Simulation summary

Compound & Space group & Theory & Result \\
\hline
Na3Sr3GaP4 & P63mc & r²SCAN & refractive indices for light polarised (across c) 2.539; refractive indices for light polarised (along c) 2.649 \\
AuGeP & C2 & r²SCAN & refractive indices for light polarised (at θ = 52° from z and φ = 0° from x) 3.660; refractive indices for light polarised (at θ = 38° from z and φ = 180° from x) 4.768; refractive indices for light polarised (along b) 4.856 \\
ScAlTe3 & Ama2 & r²SCAN & refractive indices for light polarised (along a) 2.963; refractive indices for light polarised (along b) 2.380; refractive indices for light polarised (along c) 2.959 \\
C4H6ClLiN2 & Pca21 & r²SCAN & refractive indices for light polarised (along a) 1.502; refractive indices for light polarised (along b) 1.586; refractive indices for light polarised (along c) 1.442 \\
Cs2TeO3 & P321 & r²SCAN & refractive indices for light polarised (across c) 1.709; refractive indices for light polarised (along c) 1.672 \\
Li3(N2H4)(BH4)3 & P21 & r²SCAN & refractive indices for light polarised (along b) 1.546; refractive indices for light polarised (at θ = 51° from z and φ = 0° from x) 1.559; refractive indices for light polarised (at θ = 39° from z and φ = 180° from x) 1.565 \\
BaAu2F8 & I-4 & r²SCAN & refractive indices for light polarised (across c) 1.642; refractive indices for light polarised (along c) 1.542 \\
Bi4GeS7 & Cm & r2SCAN and r2SCAN+rVV10 & refractive indices for light polarised (at θ = 13° from z and φ = 0° from x) 3.351; refractive indices for light polarised (at θ = 77° from z and φ = 180° from x) 3.835; refractive indices for light polarised (along b) 4.062 \\
ZnBeS2 & Cm & r²SCAN & refractive indices for light polarised (along b) 2.274; refractive indices for light polarised (at θ = 88° from z and φ = 0° from x) 2.277; refractive indices for light polarised (at θ = 2° from z and φ = 180° from x) 2.302 \\
Sr12Al14O33 & I-4 & r²SCAN & refractive indices for light polarised (across c) 1.638; refractive indices for light polarised (along c) 1.650 \\
Sr2BiGaS5 & Cmc21 & r2SCAN and r2SCAN+rVV10 & refractive indices for light polarised (along a) 2.620; refractive indices for light polarised (along b) 2.473; refractive indices for light polarised (along c) 2.404 \\
GaAlP2S8 & P222 & r²SCAN & refractive indices for light polarised (along a) 1.986; refractive indices for light polarised (along b) 2.074; refractive indices for light polarised (along c) 1.915 \\